Computed values

## Mo<sub>2</sub>TaHf in Fm-3m
r²SCAN results
room-temperature resistivity: 13 uOhm cm